Calculations on the reaction MoO2Cl2 → MoO2Cl2* (between the inhibitors) at a full inhibitor layer of trimethoxy(propyl)silane (bound by Si(nPr)(OMe)3 → SiC5H13O2* + CH2O* + ½ H2; 2.0 per nm²) on clean Mo(110) surface (A = 1.54 nm², P = 10 Pa) with transition-state theory on rev-vdW-DF2//r2SCAN+rVV10 (remark: not checked against measurements; from a constrained structure, not a true saddle; the adsorbed precursor is ionized, so this holds only at about one per cell; the top may be a constrained point on the way into the layer; with estimated vibrations) yield an Arrhenius activation energy of the reaction from the adsorbed state at 400 °C of 0.22 eV and a log10[k(400 °C)/s⁻¹] for the adsorbed precursor state reacting of 10.2.

With DFT (r2SCAN), we obtain for a Mn dopant on a Ta site in rock-salt tantalum carbide (remark: not checked against measurements) a trace of the relaxation volume tensor of -1.0 Å3, a m_loc (solute) of 3.7 Bohr magnetons, a total magnetization change on defect formation of 3.9 Bohr magnetons, a slope of the defect formation energy versus biaxial strain in the (001) plane (tensile positive) of 33 meV/% and a dE_f/dε (uniaxial stress ∥ [100], tensile ε > 0) of 14 meV/%.